First-principles data

Compound & Method & Remark & Thermochemical threshold energy at 0 K [eV] \\
\hline
gas-phase dissociative electron attachment e⁻ + MgH(NMe2) → MgH + NMe2⁻ & r2SCAN-D4//ωB97X-D3(BJ) & not checked against measurements & 2.22 \\
dissociative electron capture by gaseous ScOF to give ScO + F⁻ & r2SCAN-D4//ωB97X-D3(BJ) & not checked against measurements & 2.82 \\